{"compound": "a shorted capacitor of polar (Pca21) ZrO2 (001) between Ti-ended TiN(111) electrodes", "system": "8 cation planes thick, rock-salt TiN strained to fit the film, abrupt single-domain model, polarization counted from cubic fluorite, with 1/2 N added for each outermost cation at its top interface, polarized away from the top interface", "method": "LDA on r²SCAN+rVV10 geometries", "remark": "not checked against measurements; a band edge is near the Fermi level in r2SCAN+rVV10, so carriers may spill into the film", "electric field in the film perpendicular to the interfaces (positive in the polarisation direction) [MV/cm]": -3.1}
{"compound": "short-circuited stack of SrO-terminated SrRuO3(001) bottom electrode, tetragonal P4mm PbTiO3 (001) film and Au(001) top electrode", "system": "17 cation planes terminated by TiO2, cubic perovskite SrRuO3 and fcc Au electrodes strained to the film, abrupt, single domain, P pointing away from the top electrode after spontaneous back-switching from the opposite direction", "method": "LDA on r²SCAN+rVV10 geometries", "remark": "not checked against measurements; the top electrode is strained by up to 5.7%; sensitive to the k-mesh; carriers spilled into the film in r2SCAN+rVV10, so barriers and fields reflect a pinned band edge, not the interface", "electric field in the film perpendicular to the interfaces (positive in the polarisation direction) [MV/cm]": -3.2}